{"compound": "orthorhombic C2H6Cl5TaS", "space_group": "Cmc21", "method": "r2SCAN+rVV10", "orientationally averaged effective hole mass (harmonic average) [m_0]": 6.641}
{"compound": "monoclinic C4H6N2S3", "space_group": "P21/c", "method": "r2SCAN+D3(BJ)", "remark": "doubtful: the cell isn't fully relaxed", "orientationally averaged effective hole mass (harmonic average) [m_0]": 4.381}
{"compound": "triclinic C7H7ClO4", "space_group": "P-1", "system": "under 0.5 GPa", "method": "rVV10", "remark": "doubtful: two programs disagree under rVV10", "orientationally averaged effective hole mass (harmonic average) [m_0]": 4.512}
{"compound": "monoclinic benzene (C6H6)", "space_group": "P21/c", "system": "under 1 GPa", "method": "GLLB-SC", "remark": "doubtful", "orientationally averaged effective hole mass (harmonic average) [m_0]": 2.677}
{"compound": "orthorhombic CsKS", "space_group": "Pnma", "method": "DFT (r2SCAN)", "remark": "doubtful", "orientationally averaged effective hole mass (harmonic average) [m_0]": 1.891}
{"compound": "BaBiTe2F", "space_group": "C2/m", "method": "r2SCAN+D3(BJ)", "orientationally averaged effective hole mass (harmonic average) [m_0]": 1.287}
{"compound": "orthorhombic ordered Ga0.5Al0.5As0.25Sb0.75", "space_group": "Fmm2", "system": "Amm2 site ordering", "method": "DFT (PBEsol)", "remark": "doubtful: the gap is so narrow that the bands may be inverted", "orientationally averaged effective hole mass (harmonic average) [m_0]": 0.120}
{"compound": "C2P2O6Te2", "space_group": "C2/c", "system": "at 6 GPa", "method": "DFT (r2SCAN)", "orientationally averaged effective hole mass (harmonic average) [m_0]": 0.429}